Simulation summary

1. aluminum nitride AlN, complex formed by Y substituting for Al and Y substituting for Al, net charge -1, electron spin 1/2, roughly Cs local symmetry: PBEsol on HSE06 geometries spin population summed over all Al atoms 0.29 electrons, spin population summed over all N atoms 0.33 electrons, spin population summed over all Y atoms 0.38 electrons
2. alpha-Al2O3, Na substituting for Al, q = +1, S = 3/2, approximately C3 symmetry: HSE06 (remark: the ground state is unsure) spin population summed over all Al atoms -0.04 electrons, spin population summed over all Na atoms 0.04 electrons, spin population summed over all O atoms 3.00 electrons